DFT results

Calculations on AgBiPdS3 in P212121 with r2SCAN meta-GGA yield a volume of 22.1 Å³ per atom.
Calculations on tetragonal BaMnNiAs2 in I-4m2 with r2SCAN meta-GGA yield a volume of 21.4 Å³ per atom.